DFT results

A (0001) film of Au$_2$PdMg$_4$ (film thickness ~15 Å, plane indexed on the ordered lattice, Al replacing the outermost Mg atoms) was studied in r2SCAN, where its density of states within about 0.2 eV of the Fermi energy equals 0.276 states/eV per atom.
A (101) film of Ir$_3$Si (thickness ~11 Å, Ru replacing the outermost Ir atoms) was studied in PBEsol, where its density of states within about 0.2 eV of the Fermi energy equals 0.809 states/eV per atom.
Within HSE06, the AlCu$_6$Co(11$\bar{2}$0) surface in R$\bar{3}$m (film 8.0 angstroms in thickness) is found to have a density of states within about 0.2 eV of the Fermi energy of 0.259 states/eV per atom, an electron spin polarization in an energy window around E$_F$ of -5.03 % and a max. atomic spin moment m$_s$ of 1.980 μB.
Within mBEEF, a sheet of Ta$_2$PtSe$_6$ in C2/m (thickness 1 layer) is found to have a density of states within about 0.2 eV of the Fermi energy of 0.144 states/eV per atom.
Within HSE06, the CuLa$_2$Si$_2$(010) surface in C2/m (film 6.3 angstroms in thickness) is found to have a density of states within about 0.2 eV of the Fermi energy of 0.482 states/eV per atom.
the PtSbSe(010) surface in Pmn2$_1$ (film 20.7 angstroms in thickness) was studied in HSE06, where its density of states within about 0.2 eV of the Fermi energy equals 0.393 states/eV per atom.
Within PBEsol, the MoNi$_2$Ge$_3$(010) surface in Pmc2$_1$ (film 8.8 angstroms in thickness) is found to have a density of states within about 0.2 eV of the Fermi energy of 0.723 states/eV per atom.
Within MS-B86bl, PtSc$_6$Se$_2$ in P$\bar{6}$2m is found to have a density of states within about 0.2 eV of the Fermi energy of 1.093 states/eV per atom.
The (10-10) surface of Hf3Pt2NiAl3 in P-62m (18.3 Å film) was studied in HSEsol (remark: doubtful), where its density of states within about 0.2 eV of the Fermi energy equals 0.308 states/eV per atom.
Within LDA, the BiCo$_2$O$_6$(11$\bar{2}$0) surface in P$\bar{3}$1m (film 4.9 angstroms in thickness) is found to have a density of states within about 0.2 eV of the Fermi energy of 0.713 states/eV per atom, an electron spin polarization in an energy window around E$_F$ of -60.77 % and a max. atomic spin moment m$_s$ of 0.918 μB.
the Ga$_4$Ir$_2$Sc(0001) surface in R$\bar{3}$m (film 6.9 angstroms in thickness) was studied in r2SCAN, where its density of states within about 0.2 eV of the Fermi energy equals 0.579 states/eV per atom.
Within r2SCAN+SOC, the Mo$_5$V$_6$Ti(010) surface in Cmmm (film 19.4 angstroms in thickness) is found to have a density of states within about 0.2 eV of the Fermi energy of 1.050 states/eV per atom.
the Hf$_2$ScSi$_2$(100) surface in P4/mbm (film 10.5 angstroms in thickness) was studied in HSE03+SOC, where its density of states within about 0.2 eV of the Fermi energy equals 0.737 states/eV per atom.
Within PBEsol, the (11-20) surface of NiAgAl3 in R3m (7.1 Å film) (remark: doubtful) is found to have a density of states within about 0.2 eV of the Fermi energy of 0.512 states/eV per atom.
The (110) surface of V2CrMn in Fm-3m (6.1 Å film) was studied in HISS, where its density of states within about 0.2 eV of the Fermi energy equals 0.535 states/eV per atom.
Within r2SCAN, the InMo$_4$GeC$_2$(11$\bar{2}$0) surface in P$\bar{6}$m2 (film 6.2 angstroms in thickness) is found to have a density of states within about 0.2 eV of the Fermi energy of 0.646 states/eV per atom.